Simulation summary

formula, space group, case, theory, remark, result
rock-salt ScSb, Fm-3m, "(001) surface, 17.6 Å film", GGA-PBE, -, WF 4.31 eV
monoclinic MoCrSi2(001), "P2_1, no. 4", 14.1 Å film, GGA-PBEsol, -, surface energy 2.50 J m-2
orthorhombic Ti2CoNiSi8, "Cmmm, no. 65", "neutral antisite Si on the Ti sublattice, 24-atom cell", GGA-PBE, -, density of electronic states g(E) within roughly 0.4 eV on either side of the Fermi level 0.424 states/eV per atom
tetragonal LaNi2Si2(100), "I4/mmm, no. 139", 6.1 Å film, r²SCAN, doubtful, density of electronic states g(E) within roughly 0.2 eV on either side of the Fermi level 0.557 states/eV per atom
tetragonal MnFeNi2(100), "I-4m2, no. 119", 5.2 Å film, MACE-MPA-0 (machine-learned potential), not the ground state, surface energy 2.20 J m-2
monoclinic CuAl4, "C2/m, no. 12", -, MACE-MPA-0 (machine-learned potential), -, lowest q = 0 optical phonon frequency ν_opt (minus sign if imaginary) 84.47 cm⁻¹
Fe3Ni2, -, "(110) film, about 8 Å thick ({321} on the underlying cubic axes)", GGA-PBEsol, -, lattice parameter a 2.421 Å; lattice constant b 6.071 Å; average nearest-neighbor distance 2.333 Å; thickness between the outermost atoms 6.685 Å
monoclinic WMo2S6, "Cm, no. 8", "atomically thin sheet, 2 layers", optB86b-vdW, doubtful, EA 4.22 eV
K2AgTaS4, Fddd, "(010) surface, 10.1 Å film", LDA, -, calculated band gap 1.62 eV
rock salt AlAs(001), -, 5.2 Å film, GGA-PBEsol, -, density of electronic states g(E) within roughly 0.2 eV on either side of the Fermi level 0.449 states/eV per atom
monoclinic Al2B3N5, "C2, no. 5", -, GGA-PBEsol, -, atomic volume 7.5 Å³/atom
orthorhombic W2Si3Ge, "Amm2, no. 38", -, r²SCAN, -, density of electronic states g(E) within roughly 0.4 eV on either side of the Fermi level 0.125 states/eV per atom